Simulation summary

| compound | system | method | remark | vacuum-level shift ΔE_vac from the unmodified surface, with the slab-interior potential as reference [eV] |
|---|---|---|---|---|
| Ge(100) slab with Cl surface coverage of 7.8 atoms per square nanometre, built from the bare p(2×2) surface with buckled dimers | surface unit cell of 1.28 nm² | RPBE//r2SCAN+rVV10 | a rebuilt layer, which a real surface needn't reach; r2SCAN+rVV10 missed its lab check on level shifts | 1.40 |
| F-terminated bixbyite Y₂O₃(111) (fluorinated, 3.1 bridging F nm⁻²) with an additional 4.1 HF nm⁻² adsorbed | surface unit cell of 1.94 nm² | r2SCAN+rVV10 | a rebuilt layer, which a real surface needn't reach | -0.97 |
| rearranged bare (0001)-oriented beta-Si₃N₄ surface that has adsorbed 1.3 × 10¹⁴ HF molecules/cm² | surface unit cell of 1.50 nm² | r2SCAN+rVV10 | - | -0.39 |
| hydroxylated m-ZrO₂(001) [7.5 bridging OH nm⁻², 3.7 OH nm⁻² → Cl] | surface unit cell of 1.07 nm² | RPBE//r2SCAN+rVV10 | - | 0.87 |
| Si(100) slab with N surface coverage of 6.8 atoms per square nanometre, built from the bare p(2×2) surface with buckled dimers | surface unit cell of 1.18 nm² | rev-vdW-DF2//r2SCAN+rVV10 | a rebuilt layer, which a real surface needn't reach; r2SCAN+rVV10 missed its lab check on level shifts | 0.19 |
| fluorinated anatase TiO2(001), with 4.7 terminal F per nm², after adsorbing 0.8 HF per nm² | 1.28 nm² cell | RPBE//r2SCAN+rVV10 | a rebuilt layer, which a real surface needn't reach | -0.16 |
| SrO-terminated, hydroxylated and reconstructed tetragonal SrTiO₃(001) surface with two-Sr-bridging OH and lattice OH, after uptake of 3.3 HF per nm² | surface unit cell of 1.21 nm² | RPBE//r2SCAN+rVV10 | - | 0.57 |
| 4H-SiC(0001)–H (one H per topmost Si) after Cl substitution at 3.1 sites per nm² | surface unit cell of 0.98 nm² | HSE06//r2SCAN+rVV10 | on the hexagonally stacked one of this polytype's two terraces; r2SCAN+rVV10 missed its lab check on level shifts | 0.45 |